Computed values

- w-ZnS:Ca with Ca at 16.7% of cation sites, stress-free, one quasi-random Zn40Ca8S48 cell, lowest unconstrained path found for polarization reversal in 48 formula units: DFT-LDA (remark: not checked against measurements) activation barrier for ferroelectric switching 62.2 meV per formula unit